compound	space group	system	method	remark	result	experiment
In₂Al₃As₄Sb	Cm	with the lattice vectors of Ga₂Al₃As₄Sb	PBEsol+D3	-	mh* (harmonic average over directions) 0.200 mₑ	-
BaCaPI	Pmm2	-	GGA-PBE	doubtful	mh* (harmonic average over directions) 1.126 mₑ	-
Cs3Bi2Br9	P-3m1	+3% uniaxial strain along [1-100]	GGA-PBEsol	-	mh* (harmonic average over directions) 1.094 mₑ; ΔE vs. the undeformed cell 1.332 meV atom⁻¹; tension-positive uniaxial stress 0.357 GPa	-
K₂NaCl₃	I4/mmm	under biaxial strain of -3% in the (001) plane, other dimensions fixed	PBE+D3(BJ)	-	mh* (harmonic average over directions) 1.718 mₑ; ΔE vs. the undeformed cell 10.73 meV atom⁻¹; average in-plane normal stress (+ tensile, − compressive) -2.054 GPa	-
Mg₂Hg₂Se₃Te	Pm	-	GGA-PBE	-	mh* (harmonic average over directions) 0.156 mₑ	-
cadmium telluride	-	+2.4% [110] uniaxial strain	r²SCAN	-	mh* (harmonic average over directions) 0.233 mₑ; ΔE vs. the undeformed cell 2.285 meV atom⁻¹; tension-positive uniaxial stress 0.922 GPa	unstrained CdTe (zincblende, F-43m): hole mass 0.66 m_e
Cs2Ge2Cl3Br3	Cm	+2.4% biaxial strain in the (001) plane	DFT-LDA	-	mh* (harmonic average over directions) 0.060 mₑ; ΔE vs. the undeformed cell 5.650 meV atom⁻¹; average in-plane normal stress (+ tensile, − compressive) 1.270 GPa	-
WMoTe₄	P6̄m2	-	rev-vdW-DF2	doubtful	mh* (harmonic average over directions) 1.442 mₑ	-
SnSiGe₂O₈	P2/m	-	DFT-LDA	-	mh* (harmonic average over directions) 1.434 mₑ	-
GeSi₂O₆	C2	+1.2% [001] uniaxial strain	GGA-PBEsol	doubtful	mh* (harmonic average over directions) 3.627 mₑ	-
InAl₂GaAs₃Sb	P1	P1 chemical order, 58% hetero-pairs	r²SCAN	-	mh* (harmonic average over directions) 0.166 mₑ; total energy with respect to the Cm configuration with 54% unlike-atom pairs 0.591 meV atom⁻¹	-
Y₄InN₅	R3̄m	with the lattice vectors of Sc₄InN₅	GGA-PBE	-	mh* (harmonic average over directions) 0.412 mₑ	-
InAlN₂	P3m1	-	DFT-LDA	-	mh* (harmonic average over directions) 0.425 mₑ	-
ZnBeSeTe	P3m1	-	GGA-PBE	-	mh* (harmonic average over directions) 0.326 mₑ; G_Hill 32.51 GPa; aggregate Young's modulus Y (VRH) 81.73 GPa; elastic stiffness constant C11 101.3 GPa; elastic stiffness constant C12 35.94 GPa	-
Sr₂CP₂Cl₂	C2/m	(001) biaxial strain, ε = -3%	GLLB-SC	-	mh* (harmonic average over directions) 1.001 mₑ	-
Pb₂ZnSSe₂	Cm	-	DFT-LDA	doubtful	mh* (harmonic average over directions) 0.382 mₑ	-
VNbO₅	Pm	(001) biaxial strain, ε = -0.8%	GGA-PBEsol	-	mh* (harmonic average over directions) 2.059 mₑ; ΔE vs. the undeformed cell 1.550 meV atom⁻¹; average in-plane normal stress (+ tensile, − compressive) -2.217 GPa	-
Al4AsSb3	P-43m	-	GGA-PBEsol	-	mh* (harmonic average over directions) 0.176 mₑ; G_Hill 31.01 GPa; aggregate Young's modulus Y (VRH) 78.84 GPa; elastic stiffness constant C11 86.09 GPa; elastic stiffness constant C12 43.06 GPa	-
SbBN₂	R3	with the lattice vectors of AlBN₂	PBE+D3(BJ)	-	mh* (harmonic average over directions) 0.882 mₑ	-
SnGeS4	P-3m1	-	DFT-LDA	-	mh* (harmonic average over directions) 0.658 mₑ	-
Sr2ScTaO6	P4/mmm	-	GGA-PBEsol	doubtful	mh* (harmonic average over directions) 1.432 mₑ	-
PbCaSn₂O₆	P4/mmm	-	rev-vdW-DF2	doubtful	mh* (harmonic average over directions) 1.820 mₑ	-
NaScTe₂	I4/mcm	at p = 1 GPa	r²SCAN	-	mh* (harmonic average over directions) 0.571 mₑ	-
cubic lanthanum gallate	-	-	GGA-PBEsol	doubtful	mh* (harmonic average over directions) 0.977 mₑ	-